According to PBEsol+DMFT, Ti2FeIr2PdZnGa [I2_12_12_1] (-2.4% uniaxial strain parallel to [100]) has a computed E_gap of 0.00 eV.
At the DFT (LDA) level, Ge6Se5Te [C2/m] shows a computed E_gap of 0.00 eV.
According to rSCAN, Ru4Si3Ge [R3] (+2.4% uniaxial strain parallel to [1-100]) has a computed E_gap of 0.15 eV.
At the PBE0 level, PbMg5S4Se2 [P3m1] shows a computed E_gap of 2.78 eV.
According to SOGGA, Fe3Al4 [I4/mmm] has a computed E_gap of 0.00 eV.
At the r²SCANh level, Ag2SnSiTe4 [P1] shows a computed E_gap of 0.52 eV.
According to PBEsol+DMFT, AgCu2S2O10 [C2/m] has a computed E_gap of 0.00 eV.
At the DD-RSH-CAM level, NaNbWO6 [P-42_1m] (under biaxial strain of -1% in the (001) plane) shows a computed E_gap of 4.96 eV.